triclinic TaMo4Se10 (space group P1), point defect Sb_Mo (site 3 of 4), site fraction 1/8 | MACE-MPA-0 (machine-learned potential) (remark: doubtful: it includes the strain energy of another functional's geometry) | substitution energy 3.1 eV